Within B2GP-PLYP-D3(BJ)//ωB97X-D3(BJ), the gas-phase dissociative ionization e⁻ + ZrCpBr → ZrBr + Cp⁺ + 2 e⁻ (remark: not checked against measurements; a ground state's spin is unsure) is found to have a reaction threshold energy from thermochemistry at 0 K of 13.40 eV.
Within PBE0-D3(BJ)//ωB97X-D3(BJ), dissociative ionization of gaseous IrHF$_3$ into IrF$_3$ + H⁺ + 2 e⁻ by electron impact (remark: not checked against measurements) is found to have a reaction threshold energy from thermochemistry at 0 K of 16.08 eV.
the gas-phase dissociative electron attachment e⁻ + ZrF4(C2H4) → ZrF3(C2H4) + F⁻ was studied in ωB97M-V//ωB97X-D3(BJ) (remark: not checked against measurements), where its reaction threshold energy from thermochemistry at 0 K equals 2.69 eV.
electron-impact ion-pair formation from gas-phase MoCl$_5$(AsH$_3$) producing MoCl$_5$⁻ and AsH$_3$⁺ was studied in B2GP-PLYP-D3(BJ)//ωB97X-D3(BJ) (remark: not checked against measurements), where its reaction threshold energy from thermochemistry at 0 K equals 6.29 eV.
Within PBE0-D3(BJ)//ωB97X-D3(BJ), the gas-phase dissociative ionization e⁻ + MoCl3Br2 → MoCl2Br2⁺ + Cl + 2 e⁻ (remark: not checked against measurements) is found to have a reaction threshold energy from thermochemistry at 0 K of 10.44 eV.
the gas-phase dissociative electron attachment e⁻ + AsH2Et → AsHEt + H⁻ was studied in B2GP-PLYP-D3(BJ)//ωB97X-D3(BJ) (remark: not checked against measurements), where its reaction threshold energy from thermochemistry at 0 K equals 2.51 eV.
the gas-phase dissociative electron attachment e⁻ + Al(SiMe3)Cl2 → AlCl2⁻ + SiMe3 was studied in B2GP-PLYP-D3(BJ)//ωB97X-D3(BJ) (remark: not checked against measurements), where its reaction threshold energy from thermochemistry at 0 K equals 0.82 eV.
electron-impact ion-pair formation from gas-phase PO$_2$ giving PO⁺ and O⁻ was studied in PBE0-D3(BJ)//ωB97X-D3(BJ) (remark: not checked against measurements), where its reaction threshold energy from thermochemistry at 0 K equals 12.39 eV.
Within CCSD(T)//ωB97X-D3(BJ), the gas-phase dissociative ionization e⁻ + RhMe(CO)3 → Rh(CO)3⁺ + CH3 + 2 e⁻ (remark: not checked against measurements) is found to have a reaction threshold energy from thermochemistry at 0 K of 9.89 eV.
Within PBE0-D3(BJ)//ωB97X-D3(BJ), the gas-phase dissociative electron attachment e⁻ + MnCpF → MnCp⁻ + F (remark: not checked against measurements) is found to have a reaction threshold energy from thermochemistry at 0 K of 4.80 eV.
the gas-phase dissociative ionization e⁻ + InMe2(NMe2) → InMe2 + NMe2⁺ + 2 e⁻ was studied in PBE0-D3(BJ)//ωB97X-D3(BJ) (remark: not checked against measurements; a ground state's spin is unsure; the ion is taken intact, though it has a lower isomer), where its reaction threshold energy from thermochemistry at 0 K equals 11.22 eV.
Within PBE0-D3(BJ)//ωB97X-D3(BJ), the gas-phase dissociative ionization e⁻ + GeCl2(OiPr) → GeCl2⁺ + OiPr + 2 e⁻ (remark: not checked against measurements) is found to have a reaction threshold energy from thermochemistry at 0 K of 11.76 eV.
dissociative electron attachment to gas-phase MoSCl$_2$ yielding MoSCl⁻ + Cl was studied in B2GP-PLYP-D3(BJ)//ωB97X-D3(BJ) (remark: not checked against measurements; spin-contaminated), where its reaction threshold energy from thermochemistry at 0 K equals 2.31 eV.
Within B2GP-PLYP-D3(BJ)//ωB97X-D3(BJ), electron-impact ion-pair formation from gas-phase Ti(SiH$_3$)Cl$_3$ producing TiCl$_3$⁻ and SiH$_3$⁺ (remark: not checked against measurements) is found to have a reaction threshold energy from thermochemistry at 0 K of 7.87 eV.
Within PBE0-D3(BJ)//ωB97X-D3(BJ), electron attachment to an isolated SnCl(OH) molecule with dissociation into neutral SnCl and the OH⁻ anion (remark: not checked against measurements) is found to have a reaction threshold energy from thermochemistry at 0 K of 2.30 eV.
Within r2SCAN-D4//ωB97X-D3(BJ), the ReBr$_4$ + Br⁻ channel of DEA to gaseous ReBr$_5$ (remark: not checked against measurements) is found to have a reaction threshold energy from thermochemistry at 0 K of -1.05 eV.
Within PBE0-D3(BJ)//ωB97X-D3(BJ), the gas-phase dissociative ionization e⁻ + CH2tBu → Me2C=CH2⁺ + CH3 + 2 e⁻ (parent molecule: neopentyl radical) (remark: not checked against measurements) is found to have a reaction threshold energy from thermochemistry at 0 K of 9.76 eV.
Within PBE0-D3(BJ)//ωB97X-D3(BJ), electron attachment to an isolated Ir(OAc)$_3$ molecule with dissociation into neutral Ir(OAc)$_2$ and the OAc⁻ anion (remark: not checked against measurements) is found to have a reaction threshold energy from thermochemistry at 0 K of 0.24 eV.
Within B2GP-PLYP-D3(BJ)//ωB97X-D3(BJ), electron-impact ion-pair formation from gas-phase ZrI$_4$ giving ZrI$_3$⁺ and I⁻ (remark: not checked against measurements) is found to have a reaction threshold energy from thermochemistry at 0 K of 7.95 eV.
Within r2SCAN-D4//ωB97X-D3(BJ), the gas-phase dissociative ionization e⁻ + Ga(NMe2)2 → Ga(NMe2) + NMe2⁺ + 2 e⁻ (remark: not checked against measurements; a ground state's spin is unsure; the ion is taken intact, though it has a lower isomer) is found to have a reaction threshold energy from thermochemistry at 0 K of 9.65 eV.
the NbOF$_2$ + F⁻ channel of DEA to gaseous NbOF$_3$ was studied in CCSD(T)//ωB97X-D3(BJ) (remark: not checked against measurements; some of this molecule's thresholds have a large triples correction), where its reaction threshold energy from thermochemistry at 0 K equals 2.87 eV.
the fragmentation of an isolated RuBr(CO)$_4$ molecule into RuBr(CO)$_3$⁻ and CO upon electron attachment was studied in PBE0-D3(BJ)//ωB97X-D3(BJ) (remark: not checked against measurements), where its reaction threshold energy from thermochemistry at 0 K equals -1.62 eV.
the gas-phase electron-impact dissociative ionization BH + e⁻ → B⁺ + H + 2e⁻ was studied in PBE0-D3(BJ)//ωB97X-D3(BJ) (remark: not checked against measurements), where its reaction threshold energy from thermochemistry at 0 K equals 11.99 eV.
the gas-phase electron-impact dissociative ionization e + ZrCl(OH)$_2$ → Zr(OH)$_2$⁺ + Cl + 2e was studied in PBE0-D3(BJ)//ωB97X-D3(BJ) (remark: not checked against measurements), where its reaction threshold energy from thermochemistry at 0 K equals 11.52 eV.